According to DFT (PBEsol), orthorhombic yttrium orthoniobate [Imm2] has a mean electron mass of 1.07 electron masses.

According to DFT (PBE), monoclinic Mg3CdZn2O6 [Cm] (under biaxial strain of +2% in the (001) plane) has a mean electron mass of 0.25 electron masses.